Calculated properties

crystal, symmetry, case, functional, remark, result
AlSb, F-43m, "Zn on Al's site at the intrinsic stacking fault on (111), charge -1", r2SCAN (VASP), not checked against measurements; uncertain by about 0.005 eV from the potential step across the fault, "segregation energy (on the site nearest the fault plane, negative if bound, from the side of the polar fault on which the guest's energy is lower) 0.018 eV; segregation energy (on the lowest site near the fault, negative if bound, from the side of the polar fault on which the guest's energy is lower) 0.006 eV"
gallium nitride, P63mc, "Mg_Ga at the (0001) extrinsic stacking fault, net charge -1 e", PBEsol on r2SCAN geometries, not checked against measurements, "segregation energy (on the site nearest the fault plane, negative if bound, from the side of the polar fault on which the guest's energy is lower) 0.240 eV; segregation energy (on the lowest site near the fault, negative if bound, from the side of the polar fault on which the guest's energy is lower) 0.062 eV"
scandium trialuminide, Pm-3m, substitutional Mn solute on the Sc site at a coherent (111) twin boundary, PBEsol on r2SCAN geometries, not checked against measurements; the reference site may not be converged, "segregation energy (on the site nearest the fault plane, negative if bound) -0.002 eV; segregation energy (on the lowest site near the fault, negative if bound) -0.114 eV"
IrAl, Pm-3m, "Mg on Ir's site at the antiphase boundary on (110), with a shift of 1/2[1-11], after sliding sideways from the ideal structure", PBEsol on r2SCAN geometries, not checked against measurements, "segregation energy (on the site nearest the fault plane, negative if bound) -0.765 eV"
titanium disilicide, Fddd, "P_Si at the (001) stacking fault, 1/4[110] shift, indexed in the cell with c > a > b", PBEsol on r2SCAN geometries, not checked against measurements, "segregation energy (on the site nearest the fault plane, negative if bound) -0.050 eV"
copper, Fm-3m, interstitial oxygen at an intrinsic stacking fault on the (111) plane, PBEsol on r2SCAN geometries, not checked against measurements, "segregation energy (on the lowest site in the fault, negative if bound) -0.267 eV"
indium arsenide, F-43m, "substitutional Sb solute on the As site at a coherent (111) twin boundary, rotational twin, charge state 0", PBEsol on r2SCAN geometries, not checked against measurements, "segregation energy (on the site nearest the fault plane, negative if bound) -0.005 eV"
ruthenium aluminide, Pm-3m, substitutional Ni on the Al site at the [001](110) unstable stacking fault, RPBE on r2SCAN geometries, "not checked against measurements; the reference site may not be converged; this method finds another magnetic state; the straight path's top, though a path that relaxes sideways is lower", "segregation energy (on the site nearest the fault plane, negative if bound) 0.567 eV; segregation energy (on the lowest site near the fault, negative if bound) 0.002 eV"
Ru, P63/mmc, P on Ru's site at the top of the slip by 1/3[1-100] on (0001), r2SCAN, not checked against measurements, "segregation energy (on the site nearest the fault plane, negative if bound) -0.676 eV; change in the fault energy per 1% of sites (estimated for a dilute random solution) -30.5 mJ/m²"
gallium arsenide, F-43m, "Sn_As at the (111) extrinsic stacking fault, net charge -1 e", PBEsol on rescaled r2SCAN geometries (VASP), not checked against measurements; uncertain by about 0.005 eV from the potential step across the fault, "segregation energy (on the site nearest the fault plane, negative if bound, from the side of the polar fault on which the guest's energy is lower) 0.006 eV; segregation energy (on the lowest site near the fault, negative if bound, from the side of the polar fault on which the guest's energy is lower) -0.005 eV"
silver, Fm-3m, Ag-site Cr at the energy barrier top for 1/6[11-2] shear on (111), r2SCAN, not checked against measurements, "segregation energy (on the site nearest the fault plane, negative if bound) 0.015 eV; segregation energy (on the lowest site near the fault, negative if bound) 0.000 eV; change in the fault energy per 1% of sites (estimated for a dilute random solution) 0.6 mJ/m²"
tantalum, Im-3m, "substitutional Be solute on the Ta site at a coherent (112) twin boundary, after shear displacement parallel to the boundary plane, starting from the ideal structure", PBEsol on r2SCAN geometries, not checked against measurements; the reference site may not be converged, "segregation energy (on the site nearest the fault plane, negative if bound) -0.108 eV; segregation energy (on the lowest site near the fault, negative if bound) -0.185 eV"